Calculated properties

Formula	System	Functional	Remark	NQCC C_Q for ¹⁷O [MHz]
a-InGaZnO₄	O atom (bonded to 3 Ga; 3.56 Å from the defect) at interstitial H (charge -1; as H on metal; nearest metals Zn at 1.6 Å, Zn at 1.7 Å, Ga at 2.5 Å, Ga at 2.8 Å and In at 3.5 Å)	HSE06 on r²SCAN geometries	such values missed their lab check; a learned potential made the glass; usually not the lowest form at this charge; includes a lasting rearrangement of the glass	5.92